GGA-PBEsol predicts that RuOS (space group Pmn2_1, #31) has a static dielectric constant of 19.

Measurements on unstrained AlSb (zincblende, F-43m) find a static permittivity of 11. GGA-PBEsol predicts that wurtzite AlSb (space group P6_3mc, #186) (-0.5% biaxial strain in the (11-20) plane) (remark: doubtful) has a static dielectric constant of 13.

In experiments on CdI2 (phase not stated), the static permittivity is 5.4 (along c, infrared reflectivity). PBE+D3(BJ) gives CdI2 (space group R-3m, #166) a static dielectric constant of 10.

r2SCAN+D3(BJ) gives Zr2As3PS12 (space group Pm, #6) a static dielectric constant of 11.